r²SCAN predicts that NbZr₂ (space group P3̄m1) has a shear elastic modulus of 23 GPa and a tensile modulus of 65 GPa.